SnSi3CGe3 [Cm], -0.75% biaxial strain in the (001) plane / DFT (PBE) (remark: doubtful: the gap is so narrow that the bands may be inverted) / average electron effective mass 0.24 m0
ZnO, at 8 GPa / HSE06@PBE / calculated smallest direct gap 2.691 eV; vs experiment: ZnO (wurtzite, P63mc) at ambient pressure: band gap = 3.37 eV (bulk)